GaSe, sheet, +1.2% biaxial strain in its plane
functional: HSE06@PBE
ionization potential (IP): 6.2 eV

GeBiSbTe4, atomically thin sheet, +2% biaxial strain in its plane
functional: GGA-PBE
average nearest-neighbor distance ⟨dNN⟩: 3.030 Å
thickness d from the bottommost to the topmost atom: 11.04 Å
minimum first-shell coordination distance d_min of Bi: 3.078 Å
d_max from Bi to its first coordination shell: 3.287 Å

trigonal In2AlAs2Sb [P3m1]
functional: GGA-PBEsol
volume per atom: 28 Å3/atom

MgBi2TiO6 [R3]
functional: GGA-PBE
calculated minimum direct band gap: 2.712 eV

rhombohedral GeSiN2 [R3m], +2% biaxial strain in the (0001) plane
functional: MACE-MPA-0+D3(BJ) (machine-learned potential)
volume per atom: 13 Å3/atom

GaVAs2I2 [Cm]
functional: PBE+D3(BJ)
ρ_calc: 5.679 g cm⁻³
average nearest-neighbor distance ⟨dNN⟩: 2.569 Å
lattice parameter a: 14.89 Å
b: 3.696 Å
lattice constant c: 5.876 Å
conventional unit-cell parameter β: 108.5 degrees

orthorhombic intermetallic EuNi3In6 [Pmmn]
functional: PBE+U
formation enthalpy: -0.3 eV per atom

gamma-tin difluoride [P4_12_12], +4.5% uniaxial strain along [001], other dimensions held
functional: DFT-LDA
effective mass of electrons: 0.65 m_0